| Formula | Space group | System | Functional | Result |
|---|---|---|---|---|
| Ag2SbSe3 | Pnma | - | r2SCAN+rVV10 | theoretical density 7.05 g/cm³; energy above the lowest-energy combination of other phases 14 meV/atom; E_coh 3.05 eV atom⁻¹; total density of states (TDOS) at EF 0.44 per eV per atom |
| Sc5Te6 | C2/m | (10-1) surface | r2SCAN+rVV10 | work function Φ 3.7 eV |
| MgZn2Se3 | Cc | Tl substituting for Zn (TlZn) | the study of a defect (r2SCAN, against HSE06's band edges) | defect formation energy E_f (EF at midgap, most favorable chemical potentials) 0.61 eV |
| Rh4Si5 | P21/m | interstitial H (H_i) | DFT (r2SCAN) | binding energy of a single interstitial H atom -0.70 eV; ΔV_rel(H_i) 2.8 Å³; ΔM_tot of the cell on adding one H atom 0.00 μB |